PBEsol run on W impurity at the (112̄4) symmetric tilt boundary with [11̄00] tilt axis in hexagonal close-packed Ru, one solute atom per 0.65 nm² (remark: the same calculation in r2SCAN missed its lab check) finished: segregation energy from a substitutional site in bulk Ru (negative if bound) (most stable site) = -0.13 eV